According to r2SCAN meta-GGA, Ti3TaTl2C2 (P3m1) has a V/N of 15 Å³ per atom.

According to DFT (PBEsol), Cd2ZnS3 (P3m1) has a V/N of 23 Å³ per atom.

According to optPBE-vdW, TaNbNiAl5 (Pmm2) has a V/N of 16 Å³ per atom.

At the MACE-MPA-0 (machine-learned potential) level, FePtAuCu (I-4m2) shows a V/N of 14 Å³ per atom.

At the rev-vdW-DF2 level, Ta2WS2Se4 (P3m1) shows a V/N of 21 Å³ per atom.

At the r2SCAN meta-GGA level, Ti3Ru (Fm-3m) (at 5 GPa) shows a V/N of 15 Å³ per atom.

According to r²SCAN+SOC, Sn6CuTeSe (P-6) has a V/N of 26 Å³ per atom.

At the SevenNet-0 (machine-learned potential) level, Pt5Au3 (R-3m) shows a V/N of 17 Å³ per atom.

According to r2SCAN meta-GGA, Ba2CoF6 (I4/mmm) has a V/N of 15 Å³ per atom.

According to DFT (PBEsol), MgLa2Co2 (Cmmm) (under uniaxial strain of -2.4% in the [001] direction) has a V/N of 23 Å³ per atom.

At the HSE06 hybrid DFT level, PdCuSn4 (P4/mmm) (-0.75% uniaxial strain along [001]) shows a V/N of 22 Å³ per atom.

At the r2SCAN meta-GGA level, Na2SiMoN4 (I-4) (+1.5% biaxial strain in the (001) plane) shows a V/N of 14 Å³ per atom.

At the DFT (PBEsol) level, LaNa3Te3 (R-3) shows a V/N of 35 Å³ per atom.

According to r²SCAN-L, HfFeRhAl (F-43m) has a V/N of 14 Å³ per atom.

According to r²SCAN+D3(BJ), In2SSe2 (R3m) has a V/N of 24 Å³ per atom.

According to SevenNet-0 (machine-learned potential), Cs3RhF6 (C2/m) (under uniaxial strain of -1% in the [010] direction) has a V/N of 22 Å³ per atom.